crystal & case & functional & remark & lower limit of log10 of the uptake rate on Cu(111) over that on SiO2 (350 °C) & upper limit of log10 of the uptake rate on Cu(111) over that on SiO2 (350 °C) \\
\hline
clean Cu(111) vs. amorphous SiO$_2$ with 4.1 OH/nm² & initial uptake of HfCl4 after the inhibitor pyrrole (100 Pa; a layer with a one-molecule gap in each cell wherever it stays), 10 Pa precursor partial pressure & transition-state theory on r2SCAN+rVV10 (no better than guessing on published processes) & this method missed its lab check on sticking probabilities; first steps on ideal surfaces, not a film's selectivity; one patch of a glass that a learned potential made; the limits are for a further step that takes 1 s or no time; the slab has a lower form; this approach missed its lab check on selectivity; uptake on Cu(111) is rough; uptake on SiO2 is rough & -2.3 & 0.0 \\